BaCo6As4 in I4/mmm by PBEsol+DMFT → long-time d-shell moment in the paramagnet (maximum over sites) 0.126 μB, max. d-shell μ_inst 1.416 μB, quasiparticle mass enhancement 1/Z 1.381
(100)-oriented HfTi2Al2 surface in No. 127, 11.1-Å-thick slab by mBEEF → calculated band-gap energy 0.0 eV
VNiSi in No. 156, In incorporated on the Si sublattice (In_Si) (next to 4 Ni), 1/12 substitution by r2SCAN+rVV10 → average DOS within approximately ±0.4 eV of the Fermi level 0.539 states/eV per atom, spin polarization P close to the Fermi level 6.71 %, net spin magnetisation per cell 7.94 μB, maximum local spin moment 1.048 μB
MgIn2Bi in No. 123, neutral C in an interstitial position (C_i), 32-atom supercell by DFT-LDA → average DOS within approximately ±0.4 eV of the Fermi level 0.418 states/eV per atom
ZnHg2Se3 in P1 by PET-OMat-S+D3(BJ) (machine-learned potential) → atomic volume 24 Å³ per atom
ScRuPtSn in No. 119, Sb incorporated on the Sn sublattice (Sb_Sn), 1/8 substitution by r2SCAN meta-GGA → average DOS within approximately ±0.4 eV of the Fermi level 0.285 states/eV per atom
(110)-oriented TiV2Ru surface in No. 216, 6.4-Å-thick slab by DFT (PBEsol) → work function φ 4.6 eV
SrAu4CuGa2 in R-3m, Ag substituting for Cu, 1 in 4 by SOGGA (remark: doubtful: it includes the strain energy of another functional's geometry) → substitution energy 0.4 eV
Nb3IrPt2 in P4/mmm by PET-OMAD-S (machine-learned potential) → atomic volume 16 Å³ per atom
Ti3VC2N2 in No. 123, neutral vacant Ti site (Va_Ti) (next to 4 C and 2 N), 32-site supercell, all Δμ = 0 relative to the elemental phases by HSE06 hybrid DFT (remark: doubtful: it includes the strain energy of another functional's geometry) → E_form 6.1 eV
Y3ZrO in No. 166, W incorporated on the Zr sublattice (W_Zr), 1/7 substitution by DFT (PBEsol) → substitution energy 1.4 eV
Cs2InF5 in P4/mmm, Rb substituting for Cs, 1 in 8 by DFT-LDA → calculated largest Eg near the Fermi energy 5.022 eV, calculated energy gap between occupied and unoccupied states 5.022 eV
(100)-oriented CaAuGa surface in No. 12, 7.7-Å-thick slab by HSEsol (remark: doubtful: it includes the strain energy of another functional's geometry) → surface energy 1.1 J/m²
(100)-oriented In2GaAlTe4 surface in No. 121, 12.4-Å-thick slab by N12 → ionization potential 4.8 eV
(010)-oriented BaCa2Au2 surface in No. 36, 14.6-Å-thick slab by mBEEF → work function φ 2.8 eV
MgCdZnSe3 in No. 156 by HISS → conduction-band effective mass 0.15 m₀
CaGaAl2 in No. 62 by DFT (PBEsol) → atomic volume 21 Å³ per atom
Ti2CuSn in No. 123, neutral antisite Sn on the Ti sublattice (Sn_Ti), 32-atom supercell by HSE06 hybrid DFT → average DOS within approximately ±0.4 eV of the Fermi level 0.604 states/eV per atom
Y2NbVSe8 in I-4 by r2SCAN meta-GGA → density ρ 5.104 g/cc, ⟨dNN⟩ 2.456 angstrom, unit-cell edge length a 6.514 angstrom, unit-cell edge length c 14.62 angstrom, average distance from V to its 4 nearest neighbors 2.296 angstrom, average distance from Nb to its 4 nearest neighbors 2.417 angstrom
ScGeBiTe4, Sb incorporated on the Te sublattice (Sb_Te) (next to 3 Bi) in a sheet, 1/16 substitution by r2SCAN meta-GGA (remark: doubtful) → work function φ 6.1 eV
Cd2SnGeP4 in I-4, (100) surface, 8.7 Å film by r2SCAN meta-GGA → ⟨dNN⟩ 2.387 angstrom, film thickness t from the outermost nuclear positions 8.686 angstrom, shortest interatomic distance d_min 2.204 angstrom
Ni2Zn3Ge in Fd-3m, Pt substituting for Ni, 1 in 8 by BEEF-vdW → average DOS within approximately ±0.4 eV of the Fermi level 0.328 states/eV per atom
Ra2ScPtO6 in No. 225, Cl incorporated on the O sublattice (Cl_O), 1/24 substitution by r2SCAN meta-GGA → unit-cell edge length a 8.340 angstrom, ⟨d⟩ from the doped site to its 2 NNs 2.334 angstrom, lattice volume change on a per-atom basis 2.887 %
(100)-oriented FrCdP surface in No. 129, 15.7-Å-thick slab by HSEsol+SOC → ionization potential 3.2 eV